Calculated properties

[PBEsol] Hg2AgAlS4 (space group I-42m): bulk modulus K = 66 GPa
[r2SCAN] NbCu intermetallic (space group P4/mmm, tetragonal): bulk modulus K = 174 GPa
[MACE-MPA-0 (machine-learned potential)] PbGeO4 (space group P21/c, monoclinic): bulk modulus K = 166 GPa
[PET-OMAD-S (machine-learned potential)] potassium silver telluride (KAgTe) (space group P4/nmm, tetragonal): bulk modulus K = 25 GPa
[PBEsol] BeCu2GeTe3Se (space group P1, triclinic): bulk modulus K = 62 GPa
[PBEsol] potassium gold selenide (KAuSe) (space group Pnma, orthorhombic): bulk modulus K = 9 GPa
[MACE-MPA-0 (machine-learned potential)] CrWPt10 intermetallic (space group I4/mmm, tetragonal): bulk modulus K = 254 GPa
[rVV10] NbW3S2Se6 (space group P3m1, trigonal): bulk modulus K = 52 GPa